Computed values

Q: What does GGA-PBEsol give for rhombohedral Sn7S5SeTe (R3m)?
A: The shear modulus (VRH average) is 31.94 GPa, the Young's modulus (Voigt–Reuss–Hill average) is 80.94 GPa, the C11 is 99.55 GPa, the C12 is 31.45 GPa, the C13 is 44.92 GPa and the C33 is 79.67 GPa.

Q: What does PET-OMat-S (machine-learned potential) give for rhombohedral ordered SnS0.375Se0.125Te0.5 (R-3m)?
A: The shear modulus (VRH average) is 21.32 GPa, the Young's modulus (Voigt–Reuss–Hill average) is 55.32 GPa, the C11 is 74.85 GPa, the C12 is 28.56 GPa, the C13 is 37.11 GPa and the C33 is 56.17 GPa.

Q: What does PET-OMat-S (machine-learned potential) give for Sr2ZnNAs (P21/m)?
A: The shear modulus (VRH average) is 31.93 GPa, the Young's modulus (Voigt–Reuss–Hill average) is 79.13 GPa, the Poisson's ratio (Hill) is 0.239, the longitudinal acoustic velocity (polycrystalline average) is 4.442 km/s, the transverse acoustic velocity v_T in polycrystalline form is 2.601 km/s and the Debye temperature (elastic) is 301.1 K.

Task: estimate the PET-OMAD-S (machine-learned potential) result for monoclinic Sc2Te2S (C2/c).
Answer: shear modulus (VRH average) 33.54 GPa, Young's modulus (Voigt–Reuss–Hill average) 81.39 GPa, maximum zone-centre vibrational frequency of the computational cell 289.3 cm-1, enthalpy of mixing ΔH_mix from the C2/c end members Sc2S3 and Sc2Te3 41.3 meV/atom, Poisson's ratio (Hill) 0.213 and longitudinal acoustic velocity (polycrystalline average) 4.294 km/s

Task: estimate the PET-OMat-S (machine-learned potential) result for orthorhombic ZrRuAl2 (Cmcm) (remark: doubtful: the cell is unstable against strain in DFT).
Answer: shear modulus (VRH average) 28.07 GPa, Young's modulus (Voigt–Reuss–Hill average) 78.56 GPa, Poisson's ratio (Hill) 0.400, longitudinal acoustic velocity (polycrystalline average) 5.302 km/s, transverse acoustic velocity v_T in polycrystalline form 2.169 km/s and Debye temperature (elastic) 283.5 K

Task: estimate the PET-OMAD-S (machine-learned potential) result for B20 NiSi (P213).
Answer: shear modulus (VRH average) 40.57 GPa, Young's modulus (Voigt–Reuss–Hill average) 113.3 GPa, C11 223.5 GPa, C12 161.5 GPa, C44 48.55 GPa and Poisson's ratio (Hill) 0.396
Measurements on NiSi (Pnma) find a Young's modulus of 132 GPa (average in polycrystalline thin film).

Task: estimate the PET-OMat-S (machine-learned potential) result for rhombohedral Ca4As2HI (R-3m).
Answer: shear modulus (VRH average) 14.73 GPa, Young's modulus (Voigt–Reuss–Hill average) 37.74 GPa, C11 59.66 GPa, C12 25.62 GPa, C13 22.40 GPa and C33 26.22 GPa

Task: estimate the PET-OMAD-S (machine-learned potential) result for cubic ordered YSb0.75As0.25 (Pm-3m).
Answer: shear modulus (VRH average) 36.80 GPa, Young's modulus (Voigt–Reuss–Hill average) 91.77 GPa, maximum zone-centre vibrational frequency of the computational cell 183.6 cm-1, enthalpy of mixing ΔH_mix from the Fm-3m end members YSb and YAs 38.54 meV/atom, Poisson's ratio (Hill) 0.247 and longitudinal acoustic velocity (polycrystalline average) 4.266 km/s

Q: What does PET-OMat-S (machine-learned potential) give for tetragonal RuRh3 (P4/mmm)?
A: The shear modulus (VRH average) is 155.8 GPa, the Young's modulus (Voigt–Reuss–Hill average) is 389.3 GPa, the C11 is 500.8 GPa, the C12 is 98.63 GPa, the C13 is 181.2 GPa and the C33 is 410.0 GPa.

Q: What does MACE-MPA-0 (machine-learned potential) give for cubic CsPd2H (Fd-3m)?
A: The shear modulus (VRH average) is 15.08 GPa, the Young's modulus (Voigt–Reuss–Hill average) is 41.64 GPa, the C11 is 74.26 GPa, the C12 is 50.33 GPa, the C44 is 17.60 GPa and the Poisson's ratio (Hill) is 0.381.

Task: estimate the MACE-MPA-0 (machine-learned potential) result for TaNb2Au6Ga3 (Cmmm).
Answer: shear modulus (VRH average) 19.94 GPa, Young's modulus (Voigt–Reuss–Hill average) 56.79 GPa, maximum zone-centre vibrational frequency of the computational cell 173.7 cm-1, enthalpy of mixing ΔH_mix from the P4/mmm end members NbAu2Ga and TaAu2Ga 1.688 meV/atom, Poisson's ratio (Hill) 0.424 and longitudinal acoustic velocity (polycrystalline average) 3.267 km/s

Q: What does PET-OMat-S (machine-learned potential) give for TaSi4C5 (Cm)?
A: The shear modulus (VRH average) is 47.68 GPa, the Young's modulus (Voigt–Reuss–Hill average) is 129.8 GPa, the Poisson's ratio (Hill) is 0.361, the longitudinal acoustic velocity (polycrystalline average) is 6.458 km/s, the transverse acoustic velocity v_T in polycrystalline form is 3.012 km/s and the Debye temperature (elastic) is 451.8 K.